Simulation summary

We ran r2SCAN meta-GGA on an H atom (of a hydroxyl; nearest O at 0.985 and 1.76 Å; its O has Ga at 1.86 Å (which has 4 O), Zn at 2.04 Å (4 O), Zn at 2.48 Å (5 O)) at interstitial H (charge +1; as a hydroxyl; nearest metals Zn at 2.3 Å, Ga at 2.5 Å, Zn at 2.6 Å, Ga at 2.7 Å and Zn at 3.4 Å) in InGaZnO₄ with an amorphous structure (remark: such values missed their lab check, which had only other elements; a learned potential made the glass) and found that its ²H quadrupolar coupling constant (C_Q) is 0.228 MHz and its electric-field-gradient (EFG) asymmetry η is 0.06.
When an H atom (neighbours Zn at 1.70 Å (which has 3 O), Zn at 1.71 Å (3 O); nearest O at 2.70 and 2.88 Å) at an O vacancy holding one H (charge +1; as H on metal; the missing O was bonded to 1 In, 1 Ga and 2 Zn; nearest metals Zn at 1.8 Å, Zn at 2.1 Å, In at 2.5 Å, Ga at 2.9 Å and Zn at 3.4 Å) in amorphous 4:2:3 indium-gallium-zinc oxide is calculated with r2SCAN meta-GGA (remark: such values missed their lab check, which had only other elements; a learned potential made the glass), the ²H quadrupolar coupling constant (C_Q) is 0.079 MHz and the electric-field-gradient (EFG) asymmetry η is 0.05.
We ran HSE06 on r²SCAN geometries on an H atom (of a hydroxyl; nearest O at 0.985 and 1.97 Å; its O has Ga at 1.89 Å (which has 4 O), Ga at 1.99 Å (5 O)) at interstitial H (charge +1; as a hydroxyl; nearest metals Ga at 2.4 Å, Ga at 2.5 Å, Ga at 2.8 Å, Ga at 3.3 Å and Ga at 3.3 Å) in amorphous Ga2O3 (remark: such values missed their lab check, which had only other elements; a learned potential made the glass; includes a lasting rearrangement of the glass) and found that its ²H quadrupolar coupling constant (C_Q) is 0.236 MHz and its electric-field-gradient (EFG) asymmetry η is 0.09.
We ran r2SCAN meta-GGA on an H atom (of a hydroxyl; nearest O at 0.974 and 2.15 Å; its O has Ga at 1.92 Å (which has 4 O), Ga at 2.17 Å (4 O)) at interstitial H (charge -1; as a hydroxyl; nearest metals Ga at 2.3 Å, Zn at 2.4 Å, Ga at 2.5 Å, Ga at 2.6 Å and Ga at 2.7 Å) in a-GaZnO (Ga:Zn = 5:1) (remark: such values missed their lab check, which had only other elements; a learned potential made the glass; metals trap two of the electrons, and in HSE06 such forms are almost never as stable as charge +1; includes a lasting rearrangement of the glass) and found that its ²H quadrupolar coupling constant (C_Q) is 0.272 MHz and its electric-field-gradient (EFG) asymmetry η is 0.06.
We ran HSE06 on r²SCAN geometries on an H atom (of a hydroxyl; nearest O at 0.972 and 2.40 Å; its O has Ga at 1.85 Å (which has 4 O), Zn at 2.18 Å (5 O)) at interstitial H (charge +1; as a hydroxyl; nearest metals Ga at 2.4 Å, Zn at 2.5 Å, Ga at 3.1 Å, In at 3.2 Å and Zn at 3.7 Å) in amorphous 3:2:1 indium-gallium-zinc oxide (remark: such values missed their lab check, which had only other elements; a learned potential made the glass) and found that its ²H quadrupolar coupling constant (C_Q) is 0.284 MHz and its electric-field-gradient (EFG) asymmetry η is 0.06.
When an H atom (of a hydroxyl; nearest O at 1.007 and 1.60 Å; its O has In at 2.20 Å (which has 4 O), In at 2.24 Å (6 O), In at 2.27 Å (5 O)) at interstitial H (charge -1; as a hydroxyl; nearest metals Zn at 2.3 Å, In at 2.5 Å, In at 2.6 Å, In at 2.8 Å and In at 2.8 Å) in amorphous In-Zn oxide (In:Zn = 1:1) is calculated with LAK on r²SCAN geometries (remark: such values missed their lab check, which had only other elements; a learned potential made the glass; metals trap two of the electrons, and in HSE06 such forms are almost never as stable as charge +1; includes a lasting rearrangement of the glass), the ²H quadrupolar coupling constant (C_Q) is 0.171 MHz and the electric-field-gradient (EFG) asymmetry η is 0.08.
When an H atom (of a hydroxyl; nearest O at 0.986 and 1.70 Å; its O has Zn at 1.99 Å (which has 4 O), In at 2.15 Å (6 O)) at interstitial H (charge +1; as a hydroxyl; nearest metals Zn at 2.3 Å, Zn at 2.5 Å, In at 2.7 Å, Ga at 2.9 Å and Ga at 3.0 Å) in amorphous 2:2:1 indium-gallium-zinc oxide is calculated with HSE06 on r²SCAN geometries (remark: such values missed their lab check, which had only other elements; a learned potential made the glass; includes a lasting rearrangement of the glass), the ²H quadrupolar coupling constant (C_Q) is 0.227 MHz and the electric-field-gradient (EFG) asymmetry η is 0.01.
We ran HSE06 on r²SCAN geometries on an H atom (neighbours In at 1.80 Å (which has 4 O), Zn at 1.90 Å (4 O); nearest O at 2.42 and 2.49 Å) at an O vacancy holding one H (charge +1; as H on metal; the missing O was bonded to 2 In and 2 Zn; nearest metals Zn at 2.0 Å, In at 2.3 Å, Zn at 2.4 Å, In at 2.5 Å and Zn at 2.9 Å) in amorphous 5:1:6 indium-gallium-zinc oxide (remark: such values missed their lab check, which had only other elements; a learned potential made the glass) and found that its ²H quadrupolar coupling constant (C_Q) is 0.045 MHz and its electric-field-gradient (EFG) asymmetry η is 0.53.
When an H atom (of a hydroxyl; nearest O at 0.977 and 2.00 Å; its O has In at 2.18 Å (which has 5 O), In at 2.28 Å (6 O), In at 2.38 Å (5 O)) at interstitial H (charge +1; as a hydroxyl; nearest metals In at 2.6 Å, Ga at 2.6 Å, In at 2.7 Å, Ga at 2.8 Å and In at 2.8 Å) in amorphous 2:1:1 indium-gallium-zinc oxide is calculated with LAK on r²SCAN geometries (remark: such values missed their lab check, which had only other elements; a learned potential made the glass), the ²H quadrupolar coupling constant (C_Q) is 0.261 MHz and the electric-field-gradient (EFG) asymmetry η is 0.05.
When an H atom (neighbours Zn at 1.70 Å (which has 3 O), Zn at 1.87 Å (4 O); nearest O at 2.67 and 2.73 Å) at an O vacancy holding two H (charge 0; as two H on metals; the missing O was bonded to 1 In and 3 Zn; nearest metals Zn at 1.9 Å, Zn at 2.1 Å, In at 2.1 Å, Zn at 2.8 Å and Zn at 3.3 Å) in amorphous In-Ga-Zn oxide (In:Ga:Zn = 3:1:1) is calculated with r2SCAN meta-GGA (remark: such values missed their lab check, which had only other elements; a learned potential made the glass), the ²H quadrupolar coupling constant (C_Q) is 0.059 MHz and the electric-field-gradient (EFG) asymmetry η is 0.16.
We ran HSE06 on r²SCAN geometries on an H atom (of a hydroxyl; nearest O at 1.002 and 1.56 Å; its O has Zn at 1.89 Å (which has 4 O), Zn at 1.94 Å (4 O), In at 2.29 Å (6 O)) at interstitial H (charge -1; as a hydroxyl; nearest metals Zn at 2.6 Å, Zn at 2.6 Å, Ga at 2.6 Å, Ga at 2.6 Å and In at 2.9 Å) in amorphous In-Ga-Zn oxide (In:Ga:Zn = 1:1:2) (remark: such values missed their lab check, which had only other elements; a learned potential made the glass; metals trap two of the electrons, and in HSE06 such forms are almost never as stable as charge +1; includes a lasting rearrangement of the glass) and found that its ²H quadrupolar coupling constant (C_Q) is 0.182 MHz and its electric-field-gradient (EFG) asymmetry η is 0.05.
When an H atom (neighbours In at 1.82 Å (which has 5 O), In at 1.97 Å (4 O); nearest O at 2.63 and 2.90 Å) at an O vacancy holding two H (charge 0; as two H on metals; the missing O was bonded to 4 In; nearest metals In at 1.9 Å, In at 2.2 Å, In at 2.4 Å, In at 2.4 Å and Ga at 3.4 Å) in amorphous 3:1:2 indium-gallium-zinc oxide is calculated with HSE06 on r²SCAN geometries (remark: such values missed their lab check, which had only other elements; a learned potential made the glass), the ²H quadrupolar coupling constant (C_Q) is 0.068 MHz and the electric-field-gradient (EFG) asymmetry η is 0.11.
We ran HSE06 on r²SCAN geometries on an H atom (neighbours In at 1.93 Å (which has 4 O), In at 1.97 Å (4 O); nearest O at 2.88 and 2.90 Å) at an O vacancy holding two H (charge +2; as one H on metal and a hydroxyl; the missing O was bonded to 3 In and 1 Zn; nearest metals In at 1.9 Å, In at 2.3 Å, Zn at 2.6 Å, In at 2.8 Å and In at 3.4 Å) in amorphous 10:1:1 indium-gallium-zinc oxide (remark: such values missed their lab check, which had only other elements; a learned potential made the glass) and found that its ²H quadrupolar coupling constant (C_Q) is 0.053 MHz and its electric-field-gradient (EFG) asymmetry η is 0.15.
We ran r2SCAN meta-GGA on an H atom (neighbours Zn at 1.69 Å (which has 3 O), Zn at 1.70 Å (3 O); nearest O at 2.54 and 2.56 Å) at interstitial H (charge -1; as H on metal; nearest metals Zn at 1.7 Å, Zn at 1.7 Å, Ga at 2.6 Å, Zn at 2.7 Å and Ga at 3.0 Å) in amorphous 1:3:6 indium-gallium-zinc oxide (remark: such values missed their lab check, which had only other elements; a learned potential made the glass; usually not the lowest form at this charge) and found that its ²H quadrupolar coupling constant (C_Q) is 0.052 MHz and its electric-field-gradient (EFG) asymmetry η is 0.50.
We ran r2SCAN meta-GGA on an H atom (neighbours Zn at 1.65 Å (which has 3 O), In at 2.04 Å (5 O); nearest O at 2.54 and 2.66 Å) at interstitial H (charge -1; as H on metal; nearest metals Zn at 1.7 Å, In at 2.0 Å, Zn at 2.4 Å, Zn at 3.1 Å and Ga at 3.3 Å) in amorphous 1:1:4 indium-gallium-zinc oxide (remark: such values missed their lab check, which had only other elements; a learned potential made the glass; usually not the lowest form at this charge) and found that its ²H quadrupolar coupling constant (C_Q) is 0.053 MHz and its electric-field-gradient (EFG) asymmetry η is 0.40.
We ran HSE06 on r²SCAN geometries on an H atom (of a hydroxyl; nearest O at 0.983 and 1.79 Å; its O has Zn at 1.97 Å (which has 5 O), In at 2.25 Å (6 O)) at interstitial H (charge +1; as a hydroxyl; nearest metals Ga at 2.3 Å, Zn at 2.5 Å, In at 2.5 Å, Ga at 2.6 Å and Zn at 2.9 Å) in amorphous 2:1:2 indium-gallium-zinc oxide (remark: such values missed their lab check, which had only other elements; a learned potential made the glass) and found that its ²H quadrupolar coupling constant (C_Q) is 0.237 MHz and its electric-field-gradient (EFG) asymmetry η is 0.07.